amorphous InGaZnO4 of low density (5.53 g/cm³), O atom (neighbours Ga at 1.85 Å (which has 4 O), Ga at 1.87 Å (4 O), Zn at 2.02 Å (4 O)), defect-free, quenched sample 2, 1 eV broadening, energy scale calibrated to ZnO's measured peak | LAK with a full core hole on r2SCAN geometries (remark: not checked against measurements; a learned potential made the glass) | O K-edge XAS peak cross-section (1st of 2 peaks) 1.19 Mb | O K-edge XAS intensity at the top of peak 2 of 2 (as a cross section) 0.41 Mb